DFT results

Calculations on NbSe3 in P2_1/m with r2SCAN+rVV10 yield a daylight through a 10 nm film of 50 %.

Calculations on Ba2IrInN in P4/mmm with r2SCAN+rVV10 yield a field gradient's asymmetry (N) of 0.03.

Calculations on AuMgF6 in C2/c with r²SCAN yield a field gradient Vzz (Au) of -29.6 ×10²¹ V/m² and a field gradient's asymmetry (Au) of 0.03.

Calculations on La3PN in P2_1/m with r2SCAN+rVV10 yield an energy above hull of 102 meV/atom, a cohesive energy of 5.48 eV/atom, a states at Fermi level of 0.41 per eV per atom, an unenhanced Sommerfeld coefficient of 4.90 mJ/(mol K²) and a density of 5.12 g/cm³.